Relaxed structures from a DFT study of the ligand transfer F* + SnCl4 → Cl* + SnFCl3, which hands Cl to the added Zr atom (originally bonded to 6 F) on β-ZrF4(100) with one added ZrF4 unit

They can include metastable forms and reference structures, such as a clean host or a free molecule. Learned potentials proposed many of the starting structures, and made any amorphous part.

A slab (Cl4F132SnZr33), relaxed in r2SCAN+rVV10 with the first 54 atoms held:
170
Lattice="12.5928 0 0 3.1541 12.1914 0 0 0 32.5" pbc="T T F"
F 8.293 0.229 6.013
F 3.203 1.425 6
F 3.574 6.325 6.014
F 11.076 7.521 6
F 10.513 4.226 6.604
F 6.764 6.041 6.618
F 5.794 10.322 6.604
F 14.638 12.137 6.618
F 1.495 4.386 6.896
F 9.369 10.482 6.896
F 5.878 0.895 7.079
F 13.751 6.991 7.079
F 4.005 3.724 7.285
F 11.879 9.819 7.285
Zr 4.113 1.719 7.613
Zr 2.83 5.574 7.57
Zr 11.987 7.815 7.613
Zr 10.704 11.67 7.57
F 10.845 2.102 8.087
F 6.126 8.197 8.088
F 8.74 5.354 8.188
F 4.021 11.45 8.188
F 11.486 5.972 8.32
F 6.767 12.068 8.32
F 4.787 5.819 8.4
F 12.66 11.915 8.4
Zr 11.532 0.152 8.48
Zr 10.416 4.125 8.471
Zr 6.812 6.248 8.48
Zr 5.697 10.221 8.471
F 7.436 0.999 9.049
F 2.662 2.151 9
F 2.717 7.094 9.049
F 10.536 8.247 9.001
F 0.376 1.393 9.327
F 5.309 2.244 9.284
F 8.855 3.015 9.265
F 12.305 3.808 9.312
F 6.688 4.335 9.289
F 8.249 7.488 9.327
F 13.182 8.34 9.285
F 4.135 9.111 9.265
F 7.586 9.904 9.312
F 14.561 10.431 9.289
F 2.225 4.56 9.396
F 10.1 10.656 9.396
F 10.72 0.757 10.428
Zr 7.088 2.545 10.386
Zr 1.327 2.974 10.4
F 10.132 5.055 10.414
F 6.001 6.853 10.428
Zr 2.369 8.641 10.386
Zr 9.201 9.069 10.4
F 5.413 11.15 10.414
F 14.056 7.061 11.445
F 11.029 9.44 11.397
F 6.233 0.971 11.468
F 1.836 1.196 11.461
F 8.655 1.636 11.474
F 3.083 3.359 11.503
F 5.616 3.505 11.538
F 8.037 4.035 11.461
F 13.4 4.651 11.541
F 9.716 7.301 11.456
F 3.916 7.728 11.498
F 3.316 10.137 11.479
F 12.288 2.461 11.571
F 7.556 8.555 11.56
F 13.506 9.576 11.553
F 8.687 10.73 11.555
Zr 9.378 5.383 12.332
F 7.486 6.178 12.313
F 12.229 0.099 12.353
Zr 10.613 1.467 12.373
F 10.304 3.487 12.387
Zr 5.879 7.558 12.367
F 5.58 9.591 12.397
Zr 4.67 11.488 12.356
F 6.674 11.806 12.75
F 5.09 5.694 12.806
F 11.387 5.683 12.792
F 13.001 11.778 12.771
F 10.601 11.338 13.014
F 4.639 1.794 13.116
Zr 12.152 9.915 13.103
Zr 4.304 3.802 13.177
F 2.687 5.167 13.197
Zr 13.402 5.978 13.167
F 12.446 7.887 13.214
Zr 8.688 12.1 13.179
F 10.396 9.02 13.797
F 9.247 1.793 13.943
F 9.33 6.717 13.948
F 2.198 7.413 13.891
F 1.491 0.614 14.015
F 2.676 2.779 14.048
F 6.269 3.585 14.036
F 13.088 3.992 14.014
F 8.627 4.331 14.001
F 4.609 7.943 14.017
F 7.115 7.92 14.041
F 11.787 1.815 14.119
F 14.02 9.764 14.089
F 8.342 10.242 14.063
F 3.904 10.411 14.064
F 6.882 1.16 14.18
F 4.727 0.294 15.105
F 4.221 4.502 15.114
F 12.836 6.209 15.121
Zr 8.871 8.412 15.066
Zr 3.051 8.829 15.13
F 11.927 10.766 15.086
Zr 0.974 2.294 15.182
Zr 7.859 2.759 15.166
F 10.79 7.608 15.745
F 9.679 3.188 16.034
F 3.511 6.967 16.108
F 1.944 3.86 16.211
F 13.948 8.226 16.186
F 7.316 9.236 16.187
F 9.767 9.893 16.223
F 8.417 0.94 16.279
F 2.614 1.443 16.31
F 6.136 2.352 16.316
F 0.233 0.651 16.373
F 4.7 9.122 16.417
F 15.077 10.402 16.411
F 12.215 3.096 16.49
F 7.544 4.392 16.458
F 8.356 6.982 16.453
Zr 4.552 1.222 17.042
Zr 3.376 5.135 17.032
Zr 12.346 7.19 17.023
Zr 11.215 11.187 16.972
F 6.298 0.024 17.146
F 5.456 5.51 17.136
F 11.491 5.377 17.239
F 12.089 9.329 17.221
F 14.084 5.976 17.332
F 6.881 11.516 17.356
F 4.06 3.198 17.455
Zr 10.613 3.504 17.936
Zr 6.1 9.703 17.877
F 13.023 11.562 17.864
F 11.139 1.467 18.016
Zr 7.341 5.843 18.002
F 6.261 7.632 18.037
F 4.495 11.066 17.951
Zr 15.157 11.813 18.016
F 9.251 5.105 18.214
F 10.585 7.643 18.192
F 9.014 2.657 18.594
F 8.081 9.529 18.639
F 10.332 10.557 18.704
F 4.68 1.138 18.915
F 3.519 5.385 18.886
F 12.945 7.384 18.956
F 6.727 4.826 19.444
F 8.363 7.145 19.418
F 11.685 3.782 19.467
Cl 14.81 9.562 19.465
F 12.619 0.238 19.676
Zr 9.694 8.75 19.713
F 5.679 9.574 19.705
F 11.698 9.374 20.111
Sn 13.156 8.178 20.909
Cl 10.977 6.95 21.222
F 9.022 9.45 21.315
Cl 2.008 6.462 21.379
Cl 13.224 9.542 22.763

A slab (Cl4F132SnZr33), relaxed in r2SCAN+rVV10 with the first 54 atoms held:
170
Lattice="12.5928 0 0 3.1541 12.1914 0 0 0 32.5" pbc="T T F"
F 8.293 0.229 6.013
F 3.203 1.425 6
F 3.574 6.325 6.014
F 11.076 7.521 6
F 10.513 4.226 6.604
F 6.764 6.041 6.618
F 5.794 10.322 6.604
F 14.638 12.137 6.618
F 1.495 4.386 6.896
F 9.369 10.482 6.896
F 5.878 0.895 7.079
F 13.751 6.991 7.079
F 4.005 3.724 7.285
F 11.879 9.819 7.285
Zr 4.113 1.719 7.613
Zr 2.83 5.574 7.57
Zr 11.987 7.815 7.613
Zr 10.704 11.67 7.57
F 10.845 2.102 8.087
F 6.126 8.197 8.088
F 8.74 5.354 8.188
F 4.021 11.45 8.188
F 11.486 5.972 8.32
F 6.767 12.068 8.32
F 4.787 5.819 8.4
F 12.66 11.915 8.4
Zr 11.532 0.152 8.48
Zr 10.416 4.125 8.471
Zr 6.812 6.248 8.48
Zr 5.697 10.221 8.471
F 7.436 0.999 9.049
F 2.662 2.151 9
F 2.717 7.094 9.049
F 10.536 8.247 9.001
F 0.376 1.393 9.327
F 5.309 2.244 9.284
F 8.855 3.015 9.265
F 12.305 3.808 9.312
F 6.688 4.335 9.289
F 8.249 7.488 9.327
F 13.182 8.34 9.285
F 4.135 9.111 9.265
F 7.586 9.904 9.312
F 14.561 10.431 9.289
F 2.225 4.56 9.396
F 10.1 10.656 9.396
F 10.72 0.757 10.428
Zr 7.088 2.545 10.386
Zr 1.327 2.974 10.4
F 10.132 5.055 10.414
F 6.001 6.853 10.428
Zr 2.369 8.641 10.386
Zr 9.201 9.069 10.4
F 5.413 11.15 10.414
F 14.05 7.056 11.427
F 11.029 9.438 11.401
F 6.193 0.978 11.455
F 1.843 1.198 11.456
F 8.641 1.624 11.487
F 3.096 3.364 11.501
F 8.039 4.025 11.467
F 9.713 7.302 11.457
F 3.92 7.734 11.501
F 3.323 10.14 11.468
F 8.677 10.731 11.546
F 12.288 2.458 11.566
F 5.621 3.497 11.556
F 13.411 4.64 11.552
F 7.55 8.557 11.551
F 13.519 9.573 11.58
F 12.231 0.099 12.341
Zr 9.381 5.384 12.334
F 7.49 6.169 12.298
Zr 4.671 11.487 12.348
Zr 10.609 1.464 12.367
F 10.301 3.482 12.373
Zr 5.888 7.56 12.366
F 5.585 9.598 12.415
F 5.091 5.7 12.812
F 11.389 5.681 12.782
F 6.679 11.816 12.765
F 13.005 11.779 12.781
F 10.6 11.347 12.978
Zr 12.142 9.921 13.12
F 4.633 1.795 13.192
Zr 4.306 3.811 13.181
F 2.687 5.183 13.216
Zr 13.397 5.993 13.17
F 12.435 7.891 13.206
Zr 8.696 12.094 13.173
F 2.214 7.461 13.822
F 10.393 9.037 13.809
F 1.5 0.615 13.992
F 9.289 1.797 13.978
F 2.641 2.801 14.001
F 13.064 4.006 14.019
F 8.652 4.321 14.014
F 9.344 6.715 13.952
F 4.627 7.948 14.023
F 7.136 7.888 14.024
F 8.342 10.22 14.043
F 3.854 10.413 14.046
F 6.913 1.219 14.075
F 11.8 1.826 14.09
F 6.26 3.624 14.06
F 13.974 9.773 14.154
Zr 0.98 2.307 15.131
F 4.192 4.472 15.137
F 12.892 6.229 15.113
Zr 8.879 8.403 15.088
Zr 3.049 8.805 15.106
F 11.852 10.831 15.082
F 4.893 0.232 15.162
Zr 7.85 2.752 15.157
F 10.774 7.661 15.764
F 9.619 3.14 16.142
F 3.526 6.921 16.054
F 7.263 9.181 16.137
F 2.655 1.43 16.231
F 1.922 3.83 16.236
F 14.007 8.201 16.204
F 0.225 0.681 16.263
F 8.285 0.915 16.261
F 6.138 2.284 16.327
F 9.716 9.955 16.257
F 7.48 4.394 16.424
F 4.687 9.224 16.364
F 15.045 10.411 16.448
F 12.169 3.077 16.464
F 8.353 6.941 16.46
Zr 11.183 11.18 17.013
Zr 4.54 1.184 17.063
Zr 3.354 5.118 17.051
Zr 12.357 7.231 17.114
F 12.149 9.406 17.125
F 11.476 5.4 17.234
F 5.418 5.526 17.189
F 6.827 11.471 17.232
F 4.073 3.173 17.434
F 14.094 5.948 17.383
F 9.446 12.18 17.48
F 13.081 11.748 17.679
Zr 6.099 9.681 17.881
Zr 15.167 11.823 17.913
Zr 10.729 3.5 17.977
Zr 7.336 5.799 17.987
F 6.277 7.627 18.057
F 4.49 11.184 18.071
F 9.218 4.959 18.216
F 10.532 7.703 18.173
F 11.737 1.553 18.416
F 8.102 9.521 18.442
F 9.32 2.389 18.648
Cl 3.332 8.371 18.822
F 4.388 1.085 18.935
F 3.484 5.248 18.939
F 12.945 7.622 18.873
F 10.651 10.367 18.891
F 6.773 4.64 19.348
F 8.316 7.063 19.434
F 11.653 4.02 19.54
F 14.908 11.251 19.683
Zr 9.586 8.701 19.752
F 5.9 9.759 19.761
F 10.805 7.894 20.942
Sn 3.445 7.682 21.069
F 8.715 9.71 21.093
Cl 5.494 6.701 21.354
Cl 1.717 6.27 21.519
Cl 3.295 9.562 22.358

A slab (Cl4F132SnZr33), relaxed in r2SCAN+rVV10 with the first 54 atoms held:
170
Lattice="12.5928 0 0 3.1541 12.1914 0 0 0 32.5" pbc="T T F"
F 8.293 0.229 6.013
F 3.203 1.425 6
F 3.574 6.325 6.014
F 11.076 7.521 6
F 10.513 4.226 6.604
F 6.764 6.041 6.618
F 5.794 10.322 6.604
F 14.638 12.137 6.618
F 1.495 4.386 6.896
F 9.369 10.482 6.896
F 5.878 0.895 7.079
F 13.751 6.991 7.079
F 4.005 3.724 7.285
F 11.879 9.819 7.285
Zr 4.113 1.719 7.613
Zr 2.83 5.574 7.57
Zr 11.987 7.815 7.613
Zr 10.704 11.67 7.57
F 10.845 2.102 8.087
F 6.126 8.197 8.088
F 8.74 5.354 8.188
F 4.021 11.45 8.188
F 11.486 5.972 8.32
F 6.767 12.068 8.32
F 4.787 5.819 8.4
F 12.66 11.915 8.4
Zr 11.532 0.152 8.48
Zr 10.416 4.125 8.471
Zr 6.812 6.248 8.48
Zr 5.697 10.221 8.471
F 7.436 0.999 9.049
F 2.662 2.151 9
F 2.717 7.094 9.049
F 10.536 8.247 9.001
F 0.376 1.393 9.327
F 5.309 2.244 9.284
F 8.855 3.015 9.265
F 12.305 3.808 9.312
F 6.688 4.335 9.289
F 8.249 7.488 9.327
F 13.182 8.34 9.285
F 4.135 9.111 9.265
F 7.586 9.904 9.312
F 14.561 10.431 9.289
F 2.225 4.56 9.396
F 10.1 10.656 9.396
F 10.72 0.757 10.428
Zr 7.088 2.545 10.386
Zr 1.327 2.974 10.4
F 10.132 5.055 10.414
F 6.001 6.853 10.428
Zr 2.369 8.641 10.386
Zr 9.201 9.069 10.4
F 5.413 11.15 10.414
F 14.056 7.061 11.445
F 11.029 9.439 11.396
F 6.236 0.971 11.468
F 1.836 1.196 11.461
F 8.656 1.637 11.474
F 3.082 3.359 11.505
F 5.617 3.506 11.538
F 8.037 4.036 11.46
F 13.399 4.651 11.541
F 9.716 7.301 11.456
F 3.916 7.728 11.498
F 3.315 10.137 11.479
F 12.287 2.462 11.571
F 7.556 8.555 11.56
F 13.505 9.576 11.553
F 8.687 10.729 11.556
Zr 9.378 5.383 12.332
F 7.485 6.179 12.315
F 12.23 0.1 12.353
Zr 10.613 1.467 12.373
F 10.304 3.487 12.388
Zr 5.879 7.558 12.367
F 5.579 9.591 12.396
Zr 4.67 11.488 12.356
F 5.09 5.694 12.806
F 11.387 5.682 12.795
F 6.674 11.804 12.75
F 13.002 11.778 12.771
F 10.602 11.338 13.013
F 4.639 1.793 13.109
Zr 12.151 9.915 13.102
Zr 4.304 3.802 13.178
F 2.686 5.166 13.199
Zr 13.401 5.978 13.168
F 12.446 7.886 13.214
Zr 8.688 12.101 13.179
F 10.395 9.02 13.796
F 9.244 1.792 13.942
F 9.329 6.716 13.95
F 2.199 7.413 13.89
F 1.49 0.615 14.015
F 6.268 3.581 14.037
F 13.09 3.989 14.014
F 8.624 4.331 14
F 4.61 7.943 14.018
F 7.116 7.924 14.04
F 11.786 1.815 14.12
F 2.681 2.777 14.053
F 14.019 9.764 14.088
F 8.346 10.247 14.069
F 3.904 10.411 14.064
F 6.879 1.156 14.185
F 4.715 0.303 15.102
F 4.222 4.505 15.115
F 12.839 6.206 15.122
Zr 8.872 8.411 15.067
Zr 3.05 8.829 15.129
F 11.926 10.765 15.086
Zr 0.974 2.293 15.184
Zr 7.861 2.758 15.168
F 10.793 7.605 15.743
F 9.682 3.19 16.03
F 3.511 6.969 16.108
F 1.944 3.863 16.211
F 13.946 8.227 16.184
F 7.315 9.239 16.187
F 9.77 9.883 16.228
F 8.42 0.942 16.281
F 2.608 1.444 16.318
F 6.137 2.355 16.319
F 0.227 0.65 16.372
F 4.7 9.123 16.417
F 15.076 10.402 16.409
F 12.216 3.095 16.493
F 7.547 4.394 16.458
F 8.357 6.984 16.454
Zr 4.553 1.224 17.04
Zr 3.377 5.137 17.031
Zr 12.346 7.19 17.024
Zr 11.215 11.186 16.971
F 6.296 0.017 17.124
F 5.457 5.51 17.134
F 11.493 5.377 17.241
F 12.09 9.329 17.224
F 14.085 5.979 17.334
F 6.882 11.52 17.364
F 4.059 3.198 17.455
Zr 10.611 3.504 17.935
Zr 6.098 9.704 17.876
F 13.023 11.563 17.863
F 11.14 1.468 18.022
Zr 7.341 5.843 18.002
F 6.263 7.632 18.034
F 4.495 11.07 17.95
Zr 15.155 11.812 18.016
F 9.252 5.107 18.214
F 10.582 7.645 18.192
F 9.006 2.658 18.58
F 8.079 9.532 18.639
F 10.328 10.564 18.703
F 4.708 1.141 18.911
F 3.522 5.389 18.885
F 12.941 7.38 18.958
F 6.725 4.826 19.443
F 8.364 7.148 19.419
F 11.674 3.783 19.473
Cl 14.812 9.555 19.451
F 12.609 0.231 19.682
Zr 9.692 8.754 19.71
F 5.673 9.57 19.702
F 11.697 9.375 20.102
Sn 13.155 8.183 20.907
Cl 10.978 6.959 21.229
F 9.023 9.457 21.313
Cl 2.006 6.468 21.382
Cl 13.234 9.569 22.744
